DFT results

At the DFT (r2SCAN) level, Ni3Ti-type HfPt3 shows a bulk modulus of 251 GPa. According to DFT (r2SCAN), Co3Al4 (space group R-3m) has a bulk modulus of 135 GPa.